(110) tetragonal MgSc2Zn surface (space group P4mm), t_film = 8.9 Å / r2SCAN-L (remark: doubtful: it includes the strain energy of another functional's geometry) / surface energy per unit area: 1.1 J/m^2
orthorhombic Ti3Sn (space group Cmcm) / GGA-PBEsol / density of states N(E) averaged over approximately E_F ± 0.4 eV: 1.139 states/eV per atom
trigonal Ba3Sn8Bi (space group P3m1) / TM / density of states N(E) averaged over approximately E_F ± 0.4 eV: 0.482 states/eV per atom
monoclinic Mg9LaY2 (space group C2/m) / r²SCAN / density of states N(E) averaged over approximately E_F ± 0.4 eV: 0.808 states/eV per atom
tetragonal YPt2B2C (yttrium platinum borocarbide) (space group I4/mmm), neutral vacancy on the C sublattice, 30-atom host supercell, chemical potentials taken from the elemental phases / PET-MAD-S 1.6 (machine-learned potential) / ΔE_f: 1.8 eV
(110) tetragonal ZrAg2In surface (space group P4mm), t_film = 9.0 Å / HSE (remark: doubtful: it includes the strain energy of another functional's geometry) / surface energy per unit area: 1.2 J/m^2
(11-20) rhombohedral LiLuTe2 surface (space group R-3m), t_film = 10.5 Å / r²SCAN / EA: 3.6 eV
trigonal Sc3Ru2Pt (space group P-3m1) / GGA-PBEsol / density of states N(E) averaged over approximately E_F ± 0.4 eV: 0.415 states/eV per atom
L12 Au3Cu / SCAN+rVV10 / density of states N(E) averaged over approximately E_F ± 0.4 eV: 0.288 states/eV per atom
tetragonal NaZnAsO4 (sodium zinc arsenate) (space group I-4) / LDA (remark: doubtful: it includes the strain energy of another functional's geometry) / formation energy: -1.6 eV/atom
Ti3TaGa2C2 (space group P3m1), Si substituting for C (next to 6 Ti), 1 in 8 / HSE / density of states N(E) averaged over approximately E_F ± 0.4 eV: 0.276 states/eV per atom
Ca6Zn5Ga (space group Cmmm), (010) surface, 15.3 Å film / r2SCAN+SOC / density of states N(E) averaged over approximately E_F ± 0.2 eV: 0.683 states/eV per atom
rhombohedral Mg3Pd4Sb (space group R-3m), neutral vacancy on the Mg sublattice (14-fold site), 32-atom host supercell, chemical potentials taken from the elemental phases / GGA-PBEsol / ΔE_f: 2.2 eV
Zn2SnO4 (space group Cmmm), (110) surface, 14.4 Å film / GGA-PBEsol / EA: 5.3 eV [measured: Zn2SnO4 (Fd-3m): electron affinity 4.33 eV]
enargite-type Cu3SbS4, Hg atom occupying a Cu lattice site (site 1 of 2), sublattice concentration 1/12 / GGA-PBEsol / energy of substitution: 0.4 eV
SrRh2Ga2 (space group I4/mmm), (100) surface, 6.5 Å film / SOGGA / density of states N(E) averaged over approximately E_F ± 0.2 eV: 0.384 states/eV per atom